Crystal & System & Method & Remark & Core-level C 1s binding-energy shift (relative to C bonded to 2 H and 2 C in gaseous SiMe3(NC4H8)) [eV] \\
\hline
OH-terminated amorphous SiO₂ (4.1 OH nm⁻²) & C atom (in C6H14NSi; bonded to 2 H and 2 C; one of 2 alike) of the adsorbed product of the step O-H* + SiMe3(NC4H8) → O-SiMe2(NC4H8)* + CH4, surface coverage 0.69 nm⁻² & HSE06 ΔSCF on r2SCAN+rVV10 geometries & not checked against measurements; one small patch, and a learned potential made the glass; the surface is metastable, as it has a lower form; the product may have lower forms & -0.10 \\